Calculations on the (1 1 0) facet of Ca2PtPd [Fm-3m] (7.3 Å slab) with r2SCAN meta-GGA yield an average nearest-neighbor distance of 2.939 Å, a distance between the top and bottom atomic planes of the slab of 5.016 Å and a minimum distance between any two atoms of 2.865 Å.